Calculated properties

Q: What does r²SCAN+D3(BJ) give for the (001) TiCaF6 surface (Fm-3m) (t_film = 12.3 Å)?
A: The valence band maximum below the vacuum level is 9.70 eV.

Q: What does r2SCAN give for a neutral vacant iridium site (Va_Ir) (site 3 of 3) in Ir5Ca2B4 (Fmmm) (44-atom cell, chemical potentials of the pure elements)?
A: The E_form is 3.19 eV.

Q: What does PBEsol give for Bi4Y3Ca (P2/c)?
A: The cell volume per atom is 31.0 Å^3/atom.

Task: estimate the PBEsol result for a neutral W vacancy (next to 2 Mo and 6 W) in W7Mo (Im-3m) (32-atom cell).
Answer: density of states within about 0.4 eV of the Fermi energy 0.494 states/eV per atom

Q: What does PET-OMat-S (machine-learned potential) give for HfZrCo2Zn2 (Pm)?
A: The energy of mixing ΔE_mix (reference states: ZrCoZn and HfCoZn, both in space group Cmcm) is 1.195 meV per atom.

Q: What does WC give for GaInS2 (C2/c)?
A: The bulk modulus B_0 is 25 GPa.

Task: estimate the rev-vdW-DF2 result for the (100) AlPt2ScCa surface (I-4m2) (t_film = 12.5 Å).
Answer: density of states within about 0.2 eV of the Fermi energy 0.558 states/eV per atom

Task: estimate the MACE-MPA-0 (machine-learned potential) result for Ag3SbO4 (P-43n).
Answer: formation energy per atom -0.69 eV atom⁻¹

Task: estimate the LDA result for ScMnRh2 (P4/mmm).
Answer: density of states within about 0.4 eV of the Fermi energy 0.544 states/eV per atom, spin polarisation in the vicinity of the Fermi level 42.77 % and maximum local spin moment 3.712 μ_B

Task: estimate the r2SCAN result for the (10-10) Cu3Mg2P surface (P6_3/mmc) (t_film = 8.6 Å).
Answer: mean distance to the closest neighbouring atom 2.503 Å, distance between the top and bottom atomic planes of the slab 7.269 Å and minimum interatomic distance 2.323 Å

Q: What does PBEsol give for IrCaB (C2/m)?
A: The formation energy per atom is -0.50 eV atom⁻¹.

Q: What does PBEsol give for Cu3Ge (I4/mmm)?
A: The cell volume per atom is 12.2 Å^3/atom.